First-principles data

Calculations on tricarbonyl(2,3-dimethylbutadiene)ruthenium adsorbed on a full inhibitor layer of aniline (bound by aniline → C6H6N* + ½ H2; 1.9 per nm²) on bare Ru(0001) (1.57 nm² cell) with r2SCAN+rVV10 (remark: it binds more strongly between the inhibitors) yield a d(H_ads–Ru_surf), shortest of 2.77 Å, a height of the precursor's Ru relative to the undisturbed layer's topmost non-H atom of 3.2 Å and a net QTAIM (Bader) charge of the adsorbed species of -0.06 e.